Calculated properties

- AgMg2InTe4 (I-42m), Mg on Ag's site, in the growth that favours it most: r²SCAN+rVV10 with HSE06 band edges (remark: further charges may be stable) midgap formation energy 0.14 eV
- Zn₄SeS₃ (P-43m), fluorine substituting for selenium (F_Se), at the defect's most favorable μ limit: r²SCAN with HSE06 band edges midgap formation energy 1.00 eV
- K4B10O15(OH)4 (C2/c), Cl on O's site, site 8f at 0.02 0.21 0.63, in the growth that favours it most: r²SCAN with HSE06 band edges midgap formation energy 3.57 eV
- AgBi₃O₁₀P₂ (P1), bismuth monovacancy (V_Bi), lattice site 1a (0.18 0.59 0.07), host decomposition products as atomic reservoirs: r²SCAN with HSE06 band edges midgap formation energy 0.51 eV
- yttrium copper antimonide Y₃Cu₃Sb₄ (I-43d), magnesium substituting for copper (Mg_Cu), at the defect's most favorable μ limit: r²SCAN with HSE06 band edges midgap formation energy 2.12 eV
- cadmium zinc selenide CdZnSe₂ (Pmn2₁), zinc antisite on the cadmium site (Zn_Cd), at the defect's most favorable μ limit: r²SCAN+rVV10 with HSE06 band edges midgap formation energy 0.00 eV
- high-BaSi₂O₅, arsenic substituting for silicon (As_Si), 8f site at (0.07, 0.11, 0.77), most favorable growth conditions for the defect: r²SCAN with HSE06 band edges (remark: further charges may be stable) midgap formation energy 1.59 eV
- PdSeO₃ (P2₁/m), interstitial hydrogen (Hᵢ), μi fixed by the host's decomposition phases: r²SCAN+rVV10 with HSE06 band edges midgap formation energy 1.26 eV
- grossular (Al₂Ca₃Si₃O₁₂), boron substituting for silicon (B_Si), at the defect's most favorable μ limit: r²SCAN with HSE06 band edges (remark: further charges may be stable) midgap formation energy 0.93 eV
- CdCu₂GeTeSe₃ (Cm), cadmium monovacancy (V_Cd), at the defect's most favorable μ limit: r²SCAN+rVV10 with HSE06 band edges midgap formation energy 0.88 eV
- copper magnesium aluminum selenide CuMg₂AlSe₄ (I-42m), nitrogen substituting for selenium (N_Se), at the defect's most favorable μ limit: r²SCAN with HSE06 band edges (remark: further charges may be stable) midgap formation energy 2.22 eV
- Al4CO4 (Cmc21), N on C's site, in the growth that favours it most: r²SCAN with HSE06 band edges (remark: further charges may be stable) midgap formation energy 0.13 eV